RPBE on rescaled r2SCAN geometries run on TiSi2 (titanium silicide) (Fddd), free-standing (111) slab, 1.24 nm thick,, a < b < c setting, 20 atomic layers, Si-terminated on both faces with the cut 0.28 Å above the next Si layer, ordered H adlayer of 4.4 atoms/nm² on the top face finished: density of states at the Fermi level (per atom of the conductor) = 0.417 states/(eV atom)
r2SCAN run on amorphous In-Ga-Zn oxide (In:Ga:Zn = 2:1:3), O atom (bonded to 1 In, 1 Ga and 2 Zn; 2.88 Å from the defect) at an O vacancy holding one H (charge +1; as H on metal; the missing O was bonded to 2 In and 1 Ga; nearest metals In at 2.1 Å, In at 2.3 Å, Ga at 2.7 Å, Zn at 3.0 Å and Ga at 3.2 Å) (remark: such values missed their lab check; a learned potential made the glass; includes a lasting rearrangement of the glass; the sign means little, as η is near 1) finished: quadrupole coupling C_Q of ¹⁷O = -3.24 MHz, field-gradient asymmetry η = 0.98
r2SCAN run on nitrogen substituting for carbon with added hydrogen close to the interface of SiO2 with the (0001) and (000-1) faces of 4H-SiC, 3.9 Å deep in 4H-SiC, interface 1, Si-face (0001) 4H-SiC/SiO2 (remark: one site in one model; a metastable level in HSE06; the passivant doesn't stay bonded at the defect; its depth differs with its charge; the same calculation in HSE06 missed its lab check) finished: transition level above valence band of 4H-SiC (+2/+1) = 1.26 eV
RPBE on r2SCAN+rVV10 geometries run on short-circuited Mo(110)/Hf0.5Zr0.5O2(001)/Mo(110) capacitor with a polar Pca2_1 film, 8 cation planes, ordered alloy, bcc Mo strained to the film, abrupt single-domain model, polarization relative to cubic fluorite, pointing from bottom to top, one extra H atom between cation planes 3 and 4 from the bottom, one per 79 Å², neutral cell (remark: not checked against measurements) finished: formation energy of the added H (relative to H2 at 0 K, uncorrected) = 1.47 eV